Simulation summary

According to GFN1-xTB (tight binding), Ga3AlNAs3 (space group Pmm2) has a lowest optical phonon at the zone centre (negative if imaginary) of 46.95 cm⁻¹.

At the r2SCAN level, monoclinic Mg₄CdZnS₆ (space group P2/m, monoclinic) shows a lowest optical phonon at the zone centre (negative if imaginary) of 61.94 cm⁻¹.

At the HSE06 level, trigonal CaAl₂SiSn (space group P3m1, trigonal) shows a lowest optical phonon at the zone centre (negative if imaginary) of 76.36 cm⁻¹.

At the PET-MAD-S 1.6 (machine-learned potential) level, tetragonal Ba₃MgAg₂ (space group P4/mmm, tetragonal) shows a lowest optical phonon at the zone centre (negative if imaginary) of 44.79 cm⁻¹.

According to MACE-MPA-0+D3(BJ) (machine-learned potential), trigonal Ag₂InGaO₄ (space group P3̄m1, trigonal) has a lowest optical phonon at the zone centre (negative if imaginary) of 34.59 cm⁻¹.

At the r2SCAN level, monoclinic HfZrGe₂O₈ (space group Cm, monoclinic) (at 20 GPa) shows a lowest optical phonon at the zone centre (negative if imaginary) of 83.46 cm⁻¹, a mean electronic relative permittivity of 3.846 and a long-wavelength refractive index (mean over directions) of 1.961.

According to MACE-MPA-0 (machine-learned potential), orthorhombic Si₂Ge₃C (space group Imm2, orthorhombic) (+0.75% shear strain between [010] and [100]) has a lowest optical phonon at the zone centre (negative if imaginary) of 100.8 cm⁻¹.

According to PET-OMat-S (machine-learned potential), tetragonal La₃CuN (space group P4/mmm, tetragonal) has a lowest optical phonon at the zone centre (negative if imaginary) of 75.07 cm⁻¹.